First-principles data

We ran HSE06 on r2SCAN geometries on an In atom (neighbours O at 2.06, 2.08, 2.09, 2.17 and 2.28 Å; nearest metal Zn at 3.12 Å; 6.07 Å from the defect) at an O vacancy holding one H (charge 0; as H on metal; the missing O was bonded to 2 In and 1 Ga; nearest metals Ga at 1.9 Å, In at 2.3 Å, In at 2.4 Å, In at 2.9 Å and Ga at 3.2 Å) in a-InGaZnO4 at a low density of 5.24 g/cm³ (remark: not checked against measurements; a learned potential made the glass; this method's Ga and In couplings were 30 to 70% too small in two measured radicals; the isotropic part lacks core polarization; this form is never the stable one in HSE06) and found that its A_iso(¹¹⁵In) is 115 MHz, its A_min(¹¹⁵In) (hyperfine principal value of smallest magnitude) is 112 MHz, its A_mid(¹¹⁵In) (hyperfine principal value of intermediate magnitude) is 113 MHz and its principal value of A(¹¹⁵In) with the largest magnitude is 119 MHz.